Q: What does r²SCAN + SOC give for BaSn2S3 (space group P21/m)?
A: The intrinsic S at T = 900 K (DOS scattering model) is 69 μV K⁻¹.

Task: estimate the HSE06 + SOC result for cubic germanium(II) telluride (space group Fm3̄m, No. 225).
Answer: intrinsic S at T = 300 K (DOS scattering model) 342 μV K⁻¹, intrinsic S at T = 600 K (DOS scattering model) 186 μV K⁻¹ and intrinsic S at T = 900 K (DOS scattering model) 120 μV K⁻¹

Q: What does r²SCAN + SOC give for PtSeO₃ (space group P2₁/m, No. 11)?
A: The intrinsic S at T = 900 K (DOS scattering model) is -558 μV K⁻¹.

Task: estimate the HSE06 hybrid DFT result for hexagonal terbium(III) hydride.
Answer: intrinsic S at T = 300 K (DOS scattering model) 154 μV K⁻¹, intrinsic S at T = 600 K (DOS scattering model) 95 μV K⁻¹ and intrinsic S at T = 900 K (DOS scattering model) 74 μV K⁻¹

Task: estimate the HSE06 hybrid DFT result for NdRh3C (space group Pm-3m).
Answer: intrinsic S at T = 300 K (DOS scattering model) 4 μV K⁻¹, intrinsic S at T = 600 K (DOS scattering model) 9 μV K⁻¹ and intrinsic S at T = 900 K (DOS scattering model) 12 μV K⁻¹

Task: estimate the HSE06 hybrid DFT result for half-Heusler TmNiSb.
Answer: intrinsic S at T = 300 K (DOS scattering model) 608 μV K⁻¹, intrinsic S at T = 600 K (DOS scattering model) 313 μV K⁻¹ and intrinsic S at T = 900 K (DOS scattering model) 212 μV K⁻¹

Q: What does HSE06 hybrid DFT give for ErHCl (space group R3̄m, No. 166)?
A: The intrinsic S at T = 300 K (DOS scattering model) is 60 μV K⁻¹, the intrinsic S at T = 600 K (DOS scattering model) is 101 μV K⁻¹ and the intrinsic S at T = 900 K (DOS scattering model) is 94 μV K⁻¹.

Q: What does r²SCAN + SOC give for moly disulfide (space group P6₃/mmc, No. 194)?
A: The intrinsic S at T = 900 K (DOS scattering model) is 462 μV K⁻¹.